Computed values

compound & symmetry & system & theory & result \\
\hline
trigonal magnesium cadmium zinc sulfide MgCdZn₂S₄ & No. 156 & +1.5% uniaxial strain along [11-20], other dimensions held & PBE+D3(BJ) & hole effective mass (harmonic mean over directions) 0.547 m_e; strain energy 1.486 meV/atom; uniaxial stress σ (positive in tension) 1.362 GPa \\
monoclinic silver lithium oxide AgLi₇O₄ & No. 10 & - & DFT (PBEsol) & hole effective mass (harmonic mean over directions) 2.381 m_e \\